Computed values

formula	space group	case	method	remark	conduction band minimum below the vacuum level [eV]
rhombohedral NiGeO3(0001)	R-3	18.2 Å slab	vdW-DF-cx	-	4.46
NbS2H	-	P substituting for S in a sheet, 1 in 18	GGA-PBEsol	doubtful	6.43